Computed values

(101) face of α-cristobalite (SiO2) bearing 4.9 single silanols (≡Si–OH) per square nanometre, reaction O-In(NMe2)2* + NH3 → O-In(NH2)(NMe2)* + HNMe2 (co-reactant's ligand exchange; following O-H* + In(NMe2)3 → O-In(NMe2)2* + HNMe2; the grafted In is bonded to one O and one OH of the surface), lateral cell size 1.63 nm²
functional: RPBE//r2SCAN+rVV10
remark: r2SCAN+rVV10 missed its lab check on barriers; a barrierless path may exist; a higher saddle may lie on the way; a lower path may exist; the saddle covers only a later part of the step; the saddle covers only part of the step; the starting surface has a lower form
transition-state energy relative to the adsorbed products: 0.10 eV

2×2 Ga adatom structure of clean GaN(0001), reaction SiH2Cl2(g) → SiH2Cl* + Cl* (dissociative adsorption; SiH2Cl goes to the Ga adatom and Cl to the Ga rest atom) at an adatom and the nearest rest atom (bare Ga and bare Ga), lateral cell area of 1.05 nm²
functional: HSE06-D3(BJ)//r2SCAN+rVV10
remark: r2SCAN+rVV10 missed its lab check on barriers
Ea from the adsorbed state: 0.05 eV
ETS relative to separated reactants: -0.79 eV
effective energy barrier (largest climb from any state to any later state on the path): 0.05 eV

interstitial O near the interface of HfO2 on GaN(0001), 5.4 Å into the GaN from interface 2, the N face, (000-1), of GaN against HfO2, bonded to 4 Ga at charge +2, bonded to 2 Ga + 1 N at charge 0, Fermi level at the VBM of GaN, against O2 molecules
functional: HISS
remark: one site in one model; includes a wider rearrangement of the stack; the defect moves or rebonds away from this site; not checked against measurements
ΔEf, charge state +2: -2.04 eV
ΔEf, charge state +1: -0.15 eV

the aqueous oxidation of the Si-Sn bond of SiH3-SnH3 (a cluster model of SiGeSn) by HO2⁻, 3 further explicit waters, etchant at 1 mol/L, multistep oxidation
functional: DLPNO-CCSD(T)/CBS//B3LYP-D4 plus ωB97M-V/SMD solvation
remark: this method missed its lab check
G(first intermediate, adduct) − G(separated reactants) at 25 °C: 20.4 kJ/mol
Gibbs free energy change at 25 °C from the separated reactants to the second intermediate, with the bond broken and a new group bonded to the central atom: -5.6 kJ/mol
TS3 Gibbs energy relative to the separated reactants at 25 °C (Sn-O formation, O-O rupture): 20.3 kJ/mol